Calculated properties

1. OH-terminated amorphous SiO₂ (4.1 OH nm⁻²), reaction O-SiMe2Cl* + H2O → O-SiMe2(OH)* + HCl (co-reactant's ligand exchange; following O-H* + SiMe2Cl2 → O-SiMe2Cl* + HCl; the grafted Si is bonded to one O of the surface), 1.45 nm² cell: r²SCAN+rVV10 (remark: this method missed its lab check on barriers; one patch of a glass that a learned potential made) E(TS) − E(adsorbed reactants) 0.91 eV, transition-state energy relative to the separated reactants 0.39 eV, activation barrier for the reverse reaction, starting from the adsorbed products 0.87 eV
2. amorphous InGaZnO₄ surface with an OH density of 6.9 nm⁻², reaction O-H* + O-SiH2I* → (O)2SiH2* + HI (later ligand exchange; following O-H* + SiH2I2 → O-SiH2I* + HI; the grafted Si is bonded to one O of the surface), 1.16 nm² cell: rev-vdW-DF2//r²SCAN+rVV10 (remark: r2SCAN+rVV10 missed its lab check on barriers; one patch of a glass that a learned potential made; the forward barrier counts from a state in which a bond has already changed; the saddle may be that of another motion) Ea,fwd, largest local-minimum-to-saddle rise 0.54 eV, reverse reaction barrier measured from an intermediate 1.05 eV, effective energy barrier including the desorption step (largest climb from any state to any later state) 0.85 eV
3. Si(100)-(2×1), with one NH2 and one H on each dimer, and every NH2 on the same side of the row, etch step (*Si)2(*SiH)Si(NH2) + HBr(g) → (*Si)2(*SiH)SiBr + NH3(g) (HBr replacing NH2), 1.18 nm² cell: HSE06-D3(BJ)//r²SCAN+rVV10 with a CCSD(T) cluster correction (remark: r2SCAN+rVV10 missed its lab check on barriers; a higher saddle may lie on the way; a lower path may exist; the saddle covers only a later part of the step) E(TS) − E(adsorbed reactants) 0.45 eV, transition-state energy relative to the separated reactants -0.50 eV
4. β-Si₃N₄(0001) surface with 6.0 NH₂/nm² and 6.0 NH/nm², reaction N-H* + Sn(tBu)(NMe2)3 → N-Sn(tBu)(NMe2)2* + HNMe2 (first ligand exchange), 1.50 nm² cell: rev-vdW-DF2//r²SCAN+rVV10 (remark: r2SCAN+rVV10 missed its lab check on barriers) E(TS) − E(adsorbed reactants) 1.26 eV, transition-state energy relative to the separated reactants 0.34 eV, activation barrier for the reverse reaction, starting from the adsorbed products 0.20 eV
5. Ge(111) with one H bonded to every outermost Ge atom, etch step I2(g) → I (on its neighbour I) + I (on the site's own Ge), with the surface's Ge-I parted (the first reaction of I2 near the Ge-Ge back bond of (*Ge)GeI3; once the site has reacted with 2 HI), 1.25 nm² cell: rev-vdW-DF2//r²SCAN+rVV10 (remark: r2SCAN+rVV10 missed its lab check on barriers; another bond may react more easily) forward activation barrier starting from the adsorbed reactant 0.66 eV, transition-state energy relative to the separated reactants -0.04 eV, reverse activation energy 0.64 eV
6. hydroxylated m-HfO₂(-111) (2.3 terminal OH nm⁻², 2.3 bridging OH nm⁻²), reaction O-H* + InCp → O-In* + CpH (first ligand exchange), 1.31 nm² cell: RPBE//r²SCAN+rVV10 (remark: r2SCAN+rVV10 missed its lab check on barriers; other bonds change too) E(TS) − E(adsorbed reactants) 0.79 eV, transition-state energy relative to the separated reactants 1.12 eV, activation barrier for the reverse reaction, starting from the adsorbed products 0.67 eV, overall Ea (max. rise from any state to a later state, incl. desorption) 1.12 eV
7. clean ZnS(110) in the B3 (zinc-blende) structure, etch step *Zn + *SH + HCl(g) → *Zn-Cl + H2S(g) (HCl turning SH into H2S; once the site has reacted with 1 HCl), 1.22 nm² cell: RPBE//r²SCAN+rVV10 (remark: not checked against measurements; a barrierless path may exist) forward activation barrier starting from the adsorbed reactant 0.86 eV, transition-state energy relative to the separated reactants 0.71 eV
8. (2×1) phase of Cl-covered Ge(001), reaction GeH4(g) + Cl* → GeH3* + HCl(g) (exchange with a surface group; the two bonds swap partners) at a surface Sn atom next to Ge, 2.56 nm² cell: ωB97M-V//r²SCAN+rVV10 with a CCSD(T) cluster correction (remark: not checked against measurements) surface reaction barrier from the adsorbed reactant, E_act 1.69 eV, transition-state energy relative to the separated reactants 1.48 eV, Ea,rev (from adsorbed products) 1.67 eV, effective energy barrier including the desorption step (largest climb from any state to any later state) 1.69 eV
9. otherwise clean InP(110), reaction AsH2C(CH3)3(g) + Cl* → AsHC(CH3)3* + HCl(g) (exchange with a surface group; the molecule's H atom bonds to the surface group's Cl atom, and the rest of the molecule stays on the surface) at a surface In atom, a neighbouring P bears H, 1.47 nm² cell: HSE06-D3(BJ)//r²SCAN+rVV10 (remark: not checked against measurements; no saddle was found) surface reaction barrier from the adsorbed reactant, E_act 1.78 eV